{"compound": "amorphous InGaZnO4 quenched at 270 K/ps", "system": "O atom (bonded to 2 In and 1 Zn; 2.42 Å from the defect) at an O vacancy (charge +2; the missing O was bonded to 3 In; nearest metals In at 2.3 Å, In at 2.5 Å, In at 2.7 Å, In at 3.2 Å and Ga at 3.5 Å)", "method": "r²SCAN", "remark": "such values missed their lab check; a learned potential made the glass", "¹⁷O quadrupolar coupling constant C_Q [MHz]": 6.45, "EFG tensor asymmetry": 0.78}